{"formula": "rhombohedral CsGeCl3", "xc": "r²SCAN+rVV10", "mean Bader atomic volume of cesium [Å3]": 39.7, "mean Bader atomic volume of germanium [Å3]": 16.9, "mean Bader atomic volume of chlorine [Å3]": 32.4}
{"formula": "Ba6Ge2NF", "sg": "No. 14", "xc": "r²SCAN+rVV10", "mean Bader atomic volume of barium [Å3]": 30.1, "mean Bader atomic volume of germanium [Å3]": 50.9, "mean Bader atomic volume of nitrogen [Å3]": 18.4, "mean Bader atomic volume of fluorine [Å3]": 15.2}